DFT results

dried amorphous SiO2, with strained, exposed Si and 1.4 free OH per nm², O atom (bonded to C, and to Si of the surface) of intact adsorbed acetone, coverage 0.69 per nm² by r2SCAN on r2SCAN+rVV10 geometries (remark: one small patch, and a learned potential made the glass; the surface is metastable, as it has a lower form; at best metastable, as a reacted form is lower) => net Bader charge of the oxygen atom in the ground state -1.28 e
am-InGaZnO4 with a surface OH concentration of 6.9 per nm², surface O atom (bonded to Ga and In, and to Ti of the adsorbate; 0.4 Å below the adsorbate-free surface's top heavy atom) beside the adsorbed product of the step O-H* + Ti(NMe2)4 → O-Ti(NMe2)3* + HNMe2, adsorption density 0.86 nm⁻² by r2SCAN on r2SCAN+rVV10 geometries (remark: one small patch, and a learned potential made the glass; the surface is metastable, as it has a lower form; the product may have lower forms) => net Bader charge of the oxygen atom in the ground state -1.24 e, final-state partial charge on O from Bader analysis, including the charge of the core hole -0.78 e
monoclinic HfO2, B_Hf, charge -1, atom: O with 3 Hf at 2.06 to 2.11 Å, 2.3 Å from the defect by r²SCAN => net Bader charge on O in the ground state -1.28 e, shift in the QTAIM atomic charge of O from its value in the defect-free crystal 0.07 e
hydroxylated (0001) surface of α-Al2O3 with a bridging OH density of 15.3 nm⁻², surface O atom (bonded to 2 Al, and to Ti of the adsorbate; level with the adsorbate-free surface's top heavy atom) beside the adsorbed product of the step O-H* + Ti(OiPr)4 → O-Ti(OiPr)3* + iPrOH, adsorption density 0.73 nm⁻² by r2SCAN on r2SCAN+rVV10 geometries (remark: the product may have lower forms) => net Bader charge of the oxygen atom in the ground state -1.42 e, final-state partial charge on O from Bader analysis, including the charge of the core hole -0.86 e